Computed values

Formula & Symmetry & System & Theory & Remark & Result \\
\hline
PtCu$_5$(100) slab & C2/m & film 15.7 angstroms in thickness & AM05 & - & work function 4.4 eV \\
Ir$_2$Co$_3$(001) slab & Immm & film 12.9 angstroms in thickness & PBE & - & total magnetic moment per atom 1.1 μB/atom \\
ordered Ga$_{0.5}$Al$_{0.5}$Bi & P3m1 & Ga-site Si (Si$_\text{Ga}$), doped with 25% silicon and biaxially strained by +2% in the (0001) plane & r2SCAN & - & average DOS within approximately ±0.4 eV of the Fermi level 0.186 states/eV per atom \\
hcp lead(0001) slab & P6$_3$/mmc & film 17.5 angstroms in thickness & PBEsol & - & average DOS within approximately ±0.2 eV of the Fermi level 0.514 states/eV per atom \\
ordered GaHf$_{0.5}$Zr$_{0.5}$P$_2$F & Imm2 & - & PBEsol & doubtful: the cell and its end members may not have kept one structure & ΔH$_{mix}$ relative to GaHfP$_2$F (P$\bar{6}$m2) and GaZrP$_2$F (P$\bar{6}$m2) 0.102 meV/atom \\
rock-salt ZrN & Fm-3m & C substituting for N, 1 in 16 & PET-MAD-S 1.6 (machine-learned potential) & - & substitutional energy 1.4 eV \\
Ge3Sn & P3m1 & neutral Sn interstitial, 32-atom cell, Ge-rich & PBE & - & defect formation energy 0.7 eV \\
Ga$_6$Te$_5$S & - & nanosheet & HSE06@PBE & doubtful & electron affinity χ 3.7 eV \\
FeCo$_2$Ni & P4/mmm & - & SevenNet-l3i5 (machine-learned potential) & - & frequency of the lowest Γ-point optical mode (negative values denote imaginary frequencies) 154.1 cm⁻¹ \\
Hf$_2$MnCo(110) slab & P4/mmm & film 4.4 angstroms in thickness & LDA (VWN) & doubtful: it includes the strain energy of another functional's geometry & surface energy 2.3 J m⁻² \\
HfWO$_4$(100) slab & P$\bar{1}$ & film 15.0 angstroms in thickness & PET-OMAD-S (machine-learned potential) & - & surface energy 1.8 J m⁻² \\
Cu2Sb-type dimanganese arsenide & - & - & SevenNet-l3i5 (machine-learned potential) & - & formation enthalpy -0.2 eV per atom \\
TaMoN$_2$(10$\bar{1}$0) slab & P$\bar{3}$m1 & film 10.0 angstroms in thickness & PBE & - & surface energy 1.9 J m⁻² \\
Cu3Si & I4/mmm & (100) surface, 5.4 Å film & PBEsol & - & average nearest-neighbour interatomic distance 2.472 Å; distance between the top and bottom atomic planes of the slab 3.598 Å; shortest interatomic contact 2.445 Å \\
GdY$_2$N$_3$(11$\bar{2}$0) slab & P$\bar{3}$m1 & film 3.4 angstroms in thickness & PBEsol & - & total magnetic moment per atom 1.2 μB/atom \\
Ti & Fm-3m & neutral H interstitial, 27-atom cell, from the pure elements & LDA & doubtful: it includes the strain energy of another functional's geometry & defect formation energy -1.1 eV \\
cinnabar CdTe & P3121 & Sb substituting for Te, 1 in 12 & PBEsol & - & cell parameter a 4.550 Å; c 10.12 Å; average distance from the impurity site to the 4 nearest atoms 2.751 Å; change in average atomic volume -0.244 % \\
GeSi3 & P3m1 & (11-20) surface, 7.7 Å film, hydrogen-capped & LDA & - & slab thickness between the outermost non-H nuclei 5.800 Å; minimum interatomic distance excluding H atoms 2.332 Å \\
Ga$_2$AlAs$_3$ & P1 & Al-site Mg (Mg$_\text{Al}$) (site 1 of 2), 1/4 substitution & PET-OMat-S (machine-learned potential) & - & substitutional energy 0.5 eV \\
ordered TiPtGe$_{0.5}$Si$_{0.5}$ & R3m & - & PBE & doubtful: it includes the strain energy of another functional's geometry & formation enthalpy -0.9 eV per atom \\
cadmium sulphide & - & film, in (11$\bar{2}$0) orientation,, around 8 angstroms thick, outermost sulfur swapped out for selenium & HSE03 & - & electron affinity χ 3.8 eV \\
PtSeTe & P3m1 & neutral Te-on-Pt antisite, 27-atom cell, from the pure elements & PBEsol & - & defect formation energy 1.7 eV \\
GeSb$_2$Se$_2$Te$_2$ & R3m & - & HSEsol & - & calculated minimum direct band gap 0.669 eV \\
CoPt & - & film, in (11$\bar{2}$0) orientation,, approximately 8 Å thick, {110} in cubic notation, with iridium replacing the outermost cobalt & r2SCAN & - & work function 5.1 eV \\